DFT results

According to PBEsol on HSE06 geometries, a Zr_Al center in α-Al2O3 (charge 0, spin 1/2, about C1 symmetry, nucleus: Al with 6 O at 1.84 to 1.97 Å, 3.57 Å from the atom with the most spin) has a net spin within the atom's Voronoi cell of 0.001 electrons.
According to r²SCAN+rVV10, the reaction Al-O + H2O → Al-OH + H-O of one molecule with one Al-O bond in amorphous Al3O3N (at one 1.85 Å bond picked for a low transition state, with the attacked Al bonded to 4 O and 1 N, and the leaving O to 3 Al at angles of 132° and 139° to the bond, with the molecule beside it, before it reacts) (remark: a learned potential made the glass; other bonds change too) has an interatomic distance from the attacked Al center to the leaving-group O of 1.91 Å, a d(Al–O) between the attacked atom and the O from the molecule of 2.68 Å, a separation between the incoming molecule's O and the transferred H of 0.99 Å and a distance between the leaving-group oxygen and the transferring hydrogen of 2.23 Å.